Computed values

interstitial H near the interface of amorphous Y2O3 on amorphous SiO2, 5.6 Å into the amorphous Y2O3 from interface 2, bonded to 1 O + 1 Y at charge +1, bonded to 4 Y at charge -2 | HSE06 hybrid DFT (remark: one site in one model; its depth differs with its charge; this method missed its lab check) | +1/-1 trap level above the valence band edge of amorphous Y2O3: 2.83 eV | EC − Et (+1/-1, a-Y2O3): 2.33 eV | +1/-1 trap level above the valence band edge of amorphous SiO2: 4.49 eV | EC − Et (+1/-1, a-SiO2): 2.98 eV